At the r²SCAN level, Sc4O2SbTe [No. 187] shows a theoretical band gap of 0.0 eV.
According to r²SCAN, CaSc2Rh3 [P4/mmm] has a density of states within about 0.2 eV of the Fermi level of 0.347 states/eV per atom.